Calculated properties

| crystal | space group | system | theory | remark | result |
|---|---|---|---|---|---|
| hexagonal GaHfPt2 | P6_3/mmc, No. 194 | - | DFT-PBEsol | without LO-TO splitting | highest optical phonon frequency at Γ 227 cm⁻¹ |
| tetragonal CaGa3Zn | I-4m2, No. 119 | - | DFT-PBEsol | - | density of states within about 0.2 eV of the Fermi energy 0.199 states/eV per atom; G_Hill 39.09 GPa; modulus of elasticity (Hill average) 97.31 GPa; C11 103.3 GPa; C12 38.64 GPa; C13 36.65 GPa |
| rhombohedral ordered HgSe0.8Te0.2 | R3m, No. 160 | +1.2% uniaxial strain along [0001] | DFT (r2SCAN) | without LO-TO splitting | highest optical phonon frequency at Γ 171 cm⁻¹ |
| chalcopyrite ZnSiP2 | I-42d | at 5 GPa | DFT-PBEsol | - | wavenumber of the lowest-lying optical phonon at the Brillouin zone centre (negative if imaginary) 93.05 cm⁻¹ |
| cubic F6KTlZn2 | Fm-3m, No. 225 | - | DFT-PBEsol | - | B0 83 GPa |
| Ca2Au2AsP | P3m1 | - | OFR2 | doubtful | volume per atom 21.1 Å³ per atom |
| tetragonal ordered Hg0.8Zn0.2S | I-4m2, No. 119 | +1% uniaxial strain along [100] | optPBE-vdW | - | total energy per atom referenced to zero strain 0.306 meV atom⁻¹; uniaxial stress (+ tensile, − compressive) 0.421 GPa |
| monoclinic Ca2HfSb4Ti | P2/m, No. 10 | - | hybrid DFT (HSE06) | - | wavenumber of the lowest-lying optical phonon at the Brillouin zone centre (negative if imaginary) 57.91 cm⁻¹ |
| B2PAs | P-4m2 | - | r2SCAN+D3(BJ)-ATM | without LO-TO splitting | highest optical phonon frequency at Γ 772 cm⁻¹ |
| monoclinic GaIn3P2Sb2 | Cm, No. 8 | at 1 GPa | DFT (r2SCAN) | - | wavenumber of the lowest-lying optical phonon at the Brillouin zone centre (negative if imaginary) 34.70 cm⁻¹ |
| tetragonal In2OTe2 | I4_1md, No. 109 | - | BEEF-vdW | doubtful: it includes the strain energy of another functional's geometry | formation energy -0.48 eV per atom |
| trigonal PtRh2Ru3 | P3m1, No. 156 | - | WC | - | density of states within about 0.2 eV of the Fermi energy 1.135 states/eV per atom |